Task: estimate the HSE06 result for ZrPtS4 (zirconium platinum sulfide) (P2/m).
Answer: computed VBM–CBM gap 1.3 eV